Computed values

wurtzite GaN, Al-for-Ga substitution next to a Ca-for-Ga substitution (AlGa–CaGa), charge +1, spin 1, about C1 symmetry, nucleus: Ca with 4 N at 2.19 to 2.27 Å, part of the defect, 2.27 Å from the atom with the most spin
functional: PBEsol on HSE06 geometries
remark: the sign means little, as η is near 1
⁴³Ca quadrupolar coupling constant CQ: -2.14 MHz